Calculations on Al2O2Se [No. 139] with DFT-PBEsol (remark: doubtful: the cell is unstable against strain in DFT) yield a C11 of 242.8 GPa, a C12 of 159.7 GPa, a C13 of 42.21 GPa, a C33 of 190.5 GPa and a C44 of -29.30 GPa.
Calculations on YTlTe2 [No. 140] (fixed ScTlTe2 cell) with DFT-PBEsol yield a C11 of 35.27 GPa, a C12 of 8.16 GPa, a C13 of 18.79 GPa, a C33 of 84.57 GPa and a C44 of -35.38 GPa.
Calculations on TaWCo [No. 156] with EAM (force field) yield a C11 of 229.1 GPa, a C12 of 113.2 GPa, a C13 of 80.07 GPa, a C33 of 270.6 GPa and a C44 of 16.24 GPa.
With DFT-PBE, we obtain for titanium disilicide (TiSi2) [No. 225] (remark: doubtful: the cell is unstable against strain in DFT) a C11 of -0.08 GPa, a C12 of 129.5 GPa and a C44 of -34.96 GPa.
With PET-OMat-S+D3(BJ) (machine-learned potential), we obtain for LiInCl4 [No. 166] a C11 of 36.52 GPa, a C12 of 36.90 GPa, a C13 of 28.32 GPa, a C33 of 36.82 GPa and a C44 of 21.65 GPa.
Calculations on LaFeAl2O6 [No. 123] with SevenNet-0 (machine-learned potential) (remark: not the ground state) yield a C11 of 328.6 GPa, a C12 of 182.8 GPa, a C13 of 154.2 GPa, a C33 of 319.3 GPa and a C44 of -74.02 GPa.
With rVV10, we obtain for fcc molybdenum (remark: doubtful: the cell is unstable against strain in DFT) a C11 of 104.0 GPa, a C12 of 299.1 GPa and a C44 of -17.22 GPa.
With PET-OMAD-S (machine-learned potential), we obtain for TaAlN [P4/nmm] a C11 of 395.7 GPa, a C12 of 150.6 GPa, a C13 of 71.19 GPa, a C33 of 201.8 GPa and a C44 of -16.02 GPa.
Calculations on copper(I) hydride (CuH) [No. 186] with DFT-PBEsol (remark: doubtful) yield a C11 of 170.9 GPa, a C12 of 105.1 GPa, a C13 of 104.7 GPa and a C33 of 170.3 GPa.
Calculations on Rb2PtGe2 [No. 164] with DFT-PBE (remark: doubtful: the cell is unstable against strain in DFT) yield a C11 of -1.03 GPa, a C12 of 26.84 GPa, a C13 of 1.60 GPa, a C33 of 175.3 GPa and a C44 of -7.08 GPa.
With DFT-PBEsol, we obtain for KHgAs [No. 186] (fixed KSnAs cell) a C11 of 12.28 GPa, a C12 of 9.60 GPa, a C13 of 13.53 GPa, a C33 of 12.55 GPa and a C44 of -2.64 GPa.
With DFT-PBE, we obtain for CsLi3O2 [No. 164] a C11 of 14.91 GPa, a C12 of 13.95 GPa, a C13 of 6.38 GPa, a C33 of 11.17 GPa and a C44 of 2.24 GPa.
Calculations on Au9InSnSb [P4mm] with MACE-MPA-0 (machine-learned potential) yield a C11 of 111.8 GPa, a C12 of 97.45 GPa, a C13 of 95.82 GPa, a C33 of 107.2 GPa and a C44 of -0.40 GPa.
Calculations on Nb2C [P-3m1] (on the lattice of Sc2C) with PET-OMAD-S (machine-learned potential) yield a C11 of 151.3 GPa, a C12 of 2.08 GPa, a C13 of -69.46 GPa, a C33 of 90.19 GPa and a C44 of -7.48 GPa.
Calculations on wurtzite gallium(III) arsenide [No. 186] with CHGNet 0.3.0 (machine-learned potential) yield a C11 of 25.78 GPa, a C12 of 25.69 GPa, a C13 of 32.23 GPa, a C33 of 46.07 GPa and a C44 of -2.88 GPa.
With PET-OMat-S (machine-learned potential), we obtain for Ni2CuPb [P3m1] a C11 of 174.7 GPa, a C12 of 110.1 GPa, a C13 of 90.63 GPa, a C33 of 184.9 GPa and a C44 of 11.22 GPa.